TaWCo4 in F-43m, spins ferromagnetic by PW91 (remark: doubtful: it includes the strain energy of another functional's geometry) → heat of formation -0.08 eV/atom